low-density non-crystalline InGaZnO4 (mass density 5.24 g/cm³), O atom (bonded to 2 Ga and 2 Zn; 2.71 Å from the defect) at interstitial H (charge -1; as H on metal; nearest metals Zn at 1.6 Å, Zn at 2.6 Å, Ga at 2.7 Å, Zn at 3.1 Å and In at 3.1 Å) by r²SCAN (remark: such values missed their lab check; a learned potential made the glass; usually not the lowest form at this charge) → quadrupole coupling C_Q of ¹⁷O 3.06 MHz, field-gradient asymmetry η 0.40